Calculated properties

1. oxygen vacancy near the HfSiO₄/Si(001) interface, 2.9 Å from the lower Si(001) interface (interface 2) into the amorphous HfSiO₄, bonded to 3 Hf atoms: HSE (remark: one site in one model; shallow levels aren't counted; includes a wider rearrangement of the stack; a lower structure may be missing) stable charge state at the Si VBM 2 e, equilibrium defect charge for the Fermi level at EC of Si 0.00 e
2. vacant Si site near the boundary between Si₂N₂O and a Si(001) substrate, 2.1 Å on the Si side of interface 2, site bonded to 4 Si atoms: HISS (remark: one site in one model; shallow levels aren't counted) stable charge state at the Si VBM 1 e, equilibrium defect charge for the Fermi level at EC of Si -1 e
3. a Si vacancy near the interface of Si4O5N2 on Si(001), 3.4 Å into the Si from interface 1, at a site bonded to 4 Si: TASK (remark: one site in one model; shallow levels aren't counted; a nearby site is lower; a lower state of another sort isn't counted; a broken-symmetry spin state) stable charge state at the Si VBM 0.00 e, equilibrium defect charge for the Fermi level at EC of Si -2 e
4. vacant Si site near the boundary between SiO₂ and a Si(111) substrate, 4.9 Å on the Si side of interface 1, site bonded to 4 Si atoms: TASK (remark: one site in one model; shallow levels aren't counted; a nearby site is lower; a lower state of another sort isn't counted; the defect moves or rebonds away from this site) stable charge state at the Si VBM 0.00 e, equilibrium defect charge for the Fermi level at EC of Si -2 e